Simulation summary

Q: What does GLLB-SC give for LiBO2 (space group P21/c) (-1.5% biaxial strain in the (001) plane, other dimensions held)?
A: The CBM effective mass is 0.67 m_0.

Q: What does DFT (PBE) give for a sheet of PtSe2 (+2.4% uniaxial strain in its plane, at right angles to a shortest lattice vector)?
A: The CBM effective mass is 0.30 m_0.

Task: estimate the r2SCAN+D3(BJ)-ATM result for ZnMg6Se7 (space group No. 166).
Answer: CBM effective mass 0.35 m_0

Q: What does DFT (PBEsol) give for InGaAlP3 (space group C2221) (remark: doubtful)?
A: The CBM effective mass is 0.44 m_0.

Task: estimate the DFT (PBE) result for rock-salt RbH (space group No. 225) (remark: doubtful: the differences between the cells may be largely numerical noise or rounding).
Answer: CBM effective mass 0.48 m_0

Q: What does DFT (PBEsol) give for SnZrMg4O8 (space group No. 10) (+4.5% biaxial strain in (001), no Poisson relaxation)?
A: The CBM effective mass is 0.37 m_0.

Task: estimate the r2SCAN meta-GGA result for CuCd2GaS4 (space group I-42m).
Answer: CBM effective mass 0.15 m_0

Q: What does mBJ give for 33R-SiC (space group No. 160) (uniaxial strain ε = -3% along [1-100])?
A: The CBM effective mass is 0.49 m_0.
In the lab, unstrained SiC (α, P63mc) shows an electron mass of 0.6 m_e (averaged effective mass).

Q: What does r2SCAN+D4 give for ordered AlSe0.75S0.25 (space group No. 156)?
A: The CBM effective mass is 0.74 m_0.

Q: What does DFT (PBEsol) give for a freestanding sheet of ordered MoSe0.5S1.5 (uniaxial ε = +1.2% along the shortest lattice translation)?
A: The CBM effective mass is 0.48 m_0.

Q: What does PBE+D3(BJ) give for ordered W0.5Mo0.5S2 (space group No. 160) (+3% biaxial strain in (0001), no Poisson relaxation)?
A: The CBM effective mass is 0.60 m_0.

Q: What does GLLB-SC give for SrGeS3 (space group No. 160) (remark: doubtful)?
A: The CBM effective mass is 0.64 m_0.

Task: estimate the PBE+D3 result for AuLiCl2 (space group No. 166).
Answer: CBM effective mass 0.35 m_0

Task: estimate the DFT (PBEsol) result for TaNbSb2O10 (space group Pm) (+2.4% biaxial strain in the (001) plane).
Answer: CBM effective mass 0.38 m_0

Task: estimate the DFT (PBEsol) result for HfGeSi2O8 (space group No. 156) (P = 1.5 GPa).
Answer: CBM effective mass 0.64 m_0

Task: estimate the PBE+D3(BJ) result for ordered W0.75Mo0.25S2 (space group No. 44) (shear strain of +0.75% between the [100] and [010] directions) (remark: doubtful).
Answer: CBM effective mass 0.55 m_0

Task: estimate the r2SCAN meta-GGA result for SnTiPb2O6 (space group No. 123).
Answer: CBM effective mass 0.30 m_0

Q: What does r2SCAN meta-GGA give for MgCd2ZnTe4 (space group Pm)?
A: The CBM effective mass is 0.12 m_0.

Q: What does DFT (PBEsol) give for GeTiO3 (space group No. 148) ((0001) in-plane biaxial strain of -2%)?
A: The CBM effective mass is 1.40 m_0.

Q: What does DFT (PBEsol) give for Ta2O5 (space group No. 59) ((010) in-plane biaxial strain of -1.5%)?
A: The CBM effective mass is 0.41 m_0.

Q: What does DFT (PBEsol) give for ordered Sc0.4In0.4Ga0.2N (space group No. 8) (shear strain of +1.5% between the [100] and [010] directions)?
A: The CBM effective mass is 0.20 m_0.

Task: estimate the DFT (PBE) result for SiO2 (space group No. 180) ((10-10) in-plane biaxial strain of +1.6%).
Answer: CBM effective mass 0.52 m_0
Experiment gives SiO2 (amorphous) an electron mass of 0.5 m_e (film, tunnelling effective mass, thermally grown thin oxide, Fowler-Nordheim tunnelling).

Task: estimate the DFT (PBEsol) result for ferroelectric TaLiO3 (uniaxial strain ε = +1.5% along [11-20]).
Answer: CBM effective mass 0.89 m_0

Task: estimate the r2SCAN+D3(BJ) result for ordered MoS0.25Se1.75 (space group No. 156) ((0001) in-plane biaxial strain of +1%).
Answer: CBM effective mass 0.64 m_0